First-principles data

r2SCAN+rVV10 run on CrMnS4 (P2/m) finished: mean Bader atomic volume of manganese = 8.9 Å^3, mean Bader atomic volume of chromium = 9.0 Å^3, mean Bader atomic volume of sulfur = 22.8 Å^3